Simulation summary

| crystal | space group | system | functional | remark | result |
|---|---|---|---|---|---|
| HfTiNb2Co2Si4 | Cm | - | r2SCAN | - | average DOS within approximately ±0.4 eV of the Fermi level 0.561 states/eV per atom; excess enthalpy over a mechanical mixture of C2/m HfNbCoSi2 and C2/m TiNbCoSi2 3.898 meV per atom |
| Rh3CuAl2 | P4/mmm | neutral missing rhodium atom (8-fold site), 24-atom cell | LDA | - | average DOS within approximately ±0.4 eV of the Fermi level 0.515 states/eV per atom |
| B20 PtAl | P2_13 | silicon substituting for platinum, 3.12% Si | r²SCAN+SOC | - | average DOS within approximately ±0.4 eV of the Fermi level 0.152 states/eV per atom |
| NiCuAl2 | Fm-3m | - | HISS | - | average DOS within approximately ±0.4 eV of the Fermi level 0.163 states/eV per atom |
| Fe2IrCo2NiGa2 | P-4m2 | - | r2SCAN | - | average DOS within approximately ±0.4 eV of the Fermi level 0.446 states/eV per atom; near-E_F spin polarization -36.27 %; largest on-site spin moment 3.010 μ_B |
| CuAu-I-type NiMn | - | - | LDA | - | average DOS within approximately ±0.4 eV of the Fermi level 1.033 states/eV per atom; near-E_F spin polarization -20.36 %; largest on-site spin moment 3.267 μ_B; magnetocrystalline anisotropy energy (positive for an easy axis) 0.000 meV per atom; magnetocrystalline anisotropy energy density (positive for an easy axis) 0.000 MJ/m³; orbital magnetic moment μ_L of the most magnetic species 0.013 μ_B |
| Ir3PtAl4 | P4/mmm | neutral missing platinum atom, 32-atom cell | TPSS | - | average DOS within approximately ±0.4 eV of the Fermi level 0.218 states/eV per atom |
| ordered ScSe0.8S0.2 | I4/m | chlorine substituting for selenium, 1 in 12 | vdW-DF2 | - | average DOS within approximately ±0.4 eV of the Fermi level 0.603 states/eV per atom |
| ScNi2Si | P6_3/mmc | neutral missing nickel atom, 32-atom cell | HSE06 | - | average DOS within approximately ±0.4 eV of the Fermi level 0.372 states/eV per atom |
| purple plague (AuAl2) | - | - | r²SCAN+rVV10 | doubtful | average DOS within approximately ±0.4 eV of the Fermi level 0.320 states/eV per atom |
| Ba3Sr3AgZn2 | P31m | neutral missing strontium atom, 27-atom cell | HSE06 | - | average DOS within approximately ±0.4 eV of the Fermi level 1.005 states/eV per atom |
| Cu3AsTe4 | I-42m | - | r²SCAN+SOC | - | average DOS within approximately ±0.4 eV of the Fermi level 0.369 states/eV per atom |
| VMnRuCo | F-43m | tungsten substituting for manganese, 1 in 8 | PBEsol | - | average DOS within approximately ±0.4 eV of the Fermi level 0.956 states/eV per atom; near-E_F spin polarization 17.39 %; net spin magnetisation per cell 34.7 μ_B; largest on-site spin moment 3.112 μ_B |
| Sc2ZnAl3 | R-3m | hafnium substituting for scandium, 1 in 8 | r²SCAN+SOC | - | average DOS within approximately ±0.4 eV of the Fermi level 0.609 states/eV per atom |
| Sr3Ni3Ga4 | R3m | neutral interstitial oxygen atom, 30-atom cell | r2SCAN | doubtful: the average over energy may be far from the value at the Fermi level itself, and can even change the other way | average DOS within approximately ±0.4 eV of the Fermi level 0.450 states/eV per atom |
| Ti3Rh4Ni | P4/mmm | - | OFR2 | doubtful: the average over energy may be far from the value at the Fermi level itself, and can even change the other way | average DOS within approximately ±0.4 eV of the Fermi level 0.899 states/eV per atom |
| Cu2SiTe4 | I-42m | iodine substituting for tellurium, 12.5% I | LDA | - | average DOS within approximately ±0.4 eV of the Fermi level 0.585 states/eV per atom |
| ordered Mn3Al9.5Ga0.5 | Cm | - | HISS | - | average DOS within approximately ±0.4 eV of the Fermi level 0.304 states/eV per atom; near-E_F spin polarization -2.09 %; largest on-site spin moment 3.376 μ_B |
| Ru2Rh | P-3m1 | neutral C interstitial, 54-atom cell | r2SCAN | - | average DOS within approximately ±0.4 eV of the Fermi level 0.992 states/eV per atom |
| TiSbP3 | Pm | - | HSE06 | - | average DOS within approximately ±0.4 eV of the Fermi level 0.363 states/eV per atom; Hill-averaged shear modulus G_H 34.88 GPa; E_VRH 93.03 GPa; maximum zone-centre vibrational frequency of the computational cell 367.6 cm⁻¹; ν_VRH 0.333; longitudinal acoustic velocity (polycrystalline average) 5.450 km s⁻¹ |
| Sr5RhAg2 | P-1 | ruthenium substituting for rhodium, 1 in 4 | LDA | - | average DOS within approximately ±0.4 eV of the Fermi level 0.644 states/eV per atom |
| D03 Fe3Ga | - | cobalt substituting for iron (next to 8 Fe), 1 in 24 | r2SCAN | - | average DOS within approximately ±0.4 eV of the Fermi level 0.743 states/eV per atom; near-E_F spin polarization -55.61 %; net spin magnetisation per cell 60.67 μ_B; largest on-site spin moment 2.749 μ_B |
| La3Y5S8 | R-3m | neutral interstitial hydrogen atom, 32-atom cell | HSEsol | - | average DOS within approximately ±0.4 eV of the Fermi level 0.390 states/eV per atom |
| V2MoAu | P4/mmm | - | PBEsol | - | average DOS within approximately ±0.4 eV of the Fermi level 1.070 states/eV per atom |
| Au2Cu2Sn | P4/mbm | - | HSE06 | - | average DOS within approximately ±0.4 eV of the Fermi level 0.208 states/eV per atom |
| Ti3Se | P1 | tellurium substituting for selenium, 1 in 8 | r2SCAN | - | average DOS within approximately ±0.4 eV of the Fermi level 0.781 states/eV per atom |
| Ti3Ni4 | R-3 | Be substituting for Ni (14-fold site), 1 in 16 | AM05 | - | average DOS within approximately ±0.4 eV of the Fermi level 0.919 states/eV per atom |
| LaScZn4 | F-43m | - | vdW-DF2 | - | average DOS within approximately ±0.4 eV of the Fermi level 0.703 states/eV per atom |
| HfTi2VSi8 | P1 | - | r2SCAN | - | average DOS within approximately ±0.4 eV of the Fermi level 0.362 states/eV per atom |
| Sr2Pt3Ga4Sn | P-4m2 | - | PBEsol | - | average DOS within approximately ±0.4 eV of the Fermi level 0.462 states/eV per atom |
| Zr7C2N5 | P-1 | oxygen substituting for nitrogen (site 1 of 3), 1 in 10 | LDA | - | average DOS within approximately ±0.4 eV of the Fermi level 0.299 states/eV per atom |
| Nb5Ru6Pt | Immm | - | PBEsol | - | average DOS within approximately ±0.4 eV of the Fermi level 0.761 states/eV per atom; Hill-averaged shear modulus G_H 83.58 GPa; E_VRH 226.6 GPa; ν_VRH 0.355; longitudinal acoustic velocity (polycrystalline average) 5.703 km s⁻¹; transverse elastic wave velocity in the polycrystal 2.701 km s⁻¹ |